Formula, Case, Method, Remark, Quadrupole coupling C_Q of ¹⁷O [MHz]
InGaZnO₄ (amorphous), "O atom (bonded to 2 In, 1 Ga and 1 Zn; 2.77 Å from the defect) at an O vacancy holding one H (charge -1; as H on metal; the missing O was bonded to 1 In, 1 Ga and 1 Zn; nearest metals In at 1.6 Å, Ga at 1.7 Å, Zn at 2.5 Å, Zn at 2.7 Å and Ga at 3.7 Å)", LAK on r2SCAN geometries, "such values missed their lab check; a learned potential made the glass; metals trap two of the electrons, and in HSE06 such forms are almost never as stable as charge +1", -2.91